{"compound": "GeLaSeY", "space_group": "R3m, rhombohedral", "method": "LAK", "remark": "doubtful: it includes the strain energy of another functional's geometry", "formation energy from the elements [eV per atom]": -1.53}
{"compound": "Bi2O2Se", "space_group": "I4/mmm", "system": "+4.5% shear strain between [001] and [110]", "method": "r²SCAN", "strain energy [meV/atom]": 1.275, "stress in shear [GPa]": 0.585}
{"compound": "CLu2S", "space_group": "P6_3/mmc, hexagonal", "method": "mBEEF", "average volume per atom [Å3/atom]": 17.4}
{"compound": "HfO4Sn", "space_group": "Pmn2_1, orthorhombic", "method": "RPA@r²SCAN", "remark": "doubtful: it includes the strain energy of another functional's geometry", "formation energy from the elements [eV per atom]": -2.64}
{"compound": "TaNbN2", "space_group": "Pmm2", "method": "PBEsol", "average volume per atom [Å3/atom]": 10.6}
{"compound": "ordered Sc0.25Al0.5Ga0.25N", "space_group": "Pmm2, orthorhombic", "method": "PET-MAD-S 1.6 (machine-learned potential)", "remark": "without LO-TO splitting", "highest optical phonon frequency at Γ [cm^-1]": 723}
{"compound": "Ir3Li", "space_group": "P4/mmm, tetragonal", "system": "constrained to the Ir3Zn lattice", "method": "vdW-DF-cx", "average electron speed at the Fermi level [10⁵ m/s]": 4.610}
{"compound": "titanium(II) bromide (TiBr2)", "space_group": "R3m, rhombohedral", "method": "r²SCAN+D3(BJ)", "remark": "without LO-TO splitting", "highest optical phonon frequency at Γ [cm^-1]": 326}